Calculated properties

compound  theory  unscreened plasma energy of free electrons [eV]  least unscreened plasma energy over polarisations [eV]  sunlight absorbed by an opaque piece [%]  daylight through a 10 nm film [%]  width of hyperbolic range [eV]  mean interband ε2 from 800 to 2500 nm
Tl-1212 TlSr2CaCu2O7  r²SCAN  2.51  0.52  70  78  0.05  6.4